DFT results

- monoclinic HfO₂, Sr_Hf-W_Hf complex, charge -2, spin 1, about C1 symmetry, nucleus: Hf with 7 O at 1.95 to 2.35 Å, 3.43 Å from the atom with the most spin: r2SCAN on HSE06 geometries (remark: hardly checked against measurements for such a metal; the isotropic part lacks core polarization) isotropic hyperfine coupling constant of ¹⁷⁷Hf 3.71 MHz, ¹⁷⁷Hf anisotropic hyperfine parameter b (A∥ = a + 2b) 0.46 MHz